The (100) surface of CoPSe in P21/c (5.5 Å film) was studied in r2SCAN, where its mean nearest-neighbour (NN) spacing equals 2.219 Å, its height difference between the highest and lowest nuclei in the film equals 3.797 Å and its min. internuclear distance equals 2.165 Å.